First-principles data

We ran r2SCAN+rVV10 on CsTlF2 (P21/m) and found that its calculated E_gap is 3.6 eV.

We ran an optimally tuned hybrid with spin-orbit coupling on NaCaAs (Pnma) and found that its calculated E_gap is 2.1 eV.

When RhCu6Au (Fm-3m) is calculated with r²SCAN, the calculated E_gap is 0.0 eV.

We ran r2SCAN+rVV10 on Suzuki-type Na6MgCl8 and found that its calculated E_gap is 6.1 eV.

When KSrBiF6 (Cmcm) is calculated with r²SCAN, the calculated E_gap is 5.2 eV.

We ran r²SCAN on Ba2ScNbO6 (P4/mmm) and found that its calculated E_gap is 0.9 eV.

When YO(OH) (P21/m) is calculated with HSE, the calculated E_gap is 5.8 eV.

We ran HSE on KH4F5 (I-42m) and found that its calculated E_gap is 9.9 eV.